First-principles data

## Na2MgC2O6 (R-3)
r2SCAN results
net moment: 0.00 μB/atom